Computed values

## α-cristobalite SiO2(101) surface with 4.9 single silanol groups per nm², Si atom (in Cl4Si2; bonded to Cl and Si, and to O of the surface) of the adsorbed product of the step O-Si(SiCl3)Cl2* + H → O-Si(SiCl3)Cl* + HCl (earlier: Si2Cl6 binds at O-H and loses Cl as HCl; SiCl3 = trichlorosilyl), areal coverage of 0.61 per square nanometer
PBEsol ΔSCF on r2SCAN+rVV10 geometries results
remark: not checked against measurements; the product may have lower forms
ΔE_B(Si 2p3/2) relative to Si coordinated by 3 Cl and one Si in Si2Cl6 gas: -1.42 eV